We ran r²SCAN+rVV10 on trigonal LiMn$_3$S$_4$F$_2$ (P$\bar{3}$m1) and found that its absorption cross section per unit volume of a small sphere in water from 400 to 700 nm is 14 μm²/μm³ and its absorption cross section per unit volume of a small sphere in water from 700 to 1350 nm is 6.2 μm²/μm³.

We ran r²SCAN on PdIn5 (Pmma) and found that its average QTAIM atomic volume of Pd is 21.0 Å3 and its average QTAIM atomic volume of In is 24.0 Å3.